{"formula": "C12H9ClN2O4", "sg": "P-1, no. 2", "xc": "r²SCAN+rVV10", "bulk modulus divided by modulus of rigidity": 2.78, "longitudinal sound velocity [km s⁻¹]": 3.69, "sound velocity v_T (shear mode) [km s⁻¹]": 1.82, "average acoustic velocity [km s⁻¹]": 2.04, "Debye temp. [K]": 283, "amorphous limit of the lattice thermal conductivity [W/m·K]": 0.88}
{"formula": "V4InC2S", "sg": "P-6m2, no. 187", "xc": "r2SCAN", "volume-normalised absorption cross-section of a small spherical particle in water over 400–700 nm [μm²/μm³]": 14, "volume-normalised absorption cross-section of a small spherical particle in water over 700–1350 nm [μm²/μm³]": 5.6}